Calculated properties

[r2SCAN with semicore states] low-density a-InGaZnO4 model with ρ = 4.75 g·cm⁻³, Zn atom (bonded to 4 O at 1.82 to 2.17 Å), defect-free, quenched sample 8 (remark: such values missed their lab check; a learned potential made the glass): ⁶⁷Zn quadrupole coupling constant (C_Q) = -36.2 MHz